Computed values

1. ordered Cs0.4Rb0.6H (space group C2/m): DFT (PBEsol) (remark: without LO-TO splitting) ω_max(Γ) 817 1/cm
2. α-AlF3 (space group R-3c): DFT (r2SCAN) Hill shear modulus 70.53 GPa, E_VRH 141.3 GPa, second-order elastic constant C11 122.5 GPa, second-order elastic constant C12 -43.93 GPa, second-order elastic constant C13 36.64 GPa, second-order elastic constant C33 193.6 GPa
3. Nb2CuAg3 (space group P-6m2): DFT (r2SCAN) formation energy 0.22 eV per atom
4. Cs3K2AgSb2 (space group R-3m), (0001) plane strained biaxially by -1.5%: hybrid DFT (HSE06) theoretical bandgap energy 1.65 eV
5. Au2TiSe3 (space group Imm2): MS2 mean atomic volume 23.6 A^3/atom
6. epsilon-tantalum nitride (space group P-62m), (0001) plane strained biaxially by -0.8%: DFT (r2SCAN) out-of-plane strain normal to (0001) 0.380 %
7. AlNbO4 (space group Pnc2), +2.4% uniaxial strain along [100], other dimensions held: hybrid DFT (HSE06) theoretical smallest valence-to-conduction band gap at the same k-point 4.902 eV, strain energy E_s 7.217 meV atom⁻¹, uniaxial normal stress (compression negative) 9.481 GPa
8. BaCuGa (space group P-6m2), with the lattice vectors of BaPdGa: DFT (r2SCAN) N(E) within ~0.2 eV of E_F 1.025 states/eV per atom, ⟨v_F⟩ 3.438 10⁵ m/s, Drude ħω_p (c-axis component) 3.838 eV, orientation-averaged ρλ product 13.79 10⁻¹⁶ Ω m², in-plane ρλ product 15.88 10⁻¹⁶ Ω m², ρ × λ parallel to the c axis 10.91 10⁻¹⁶ Ω m²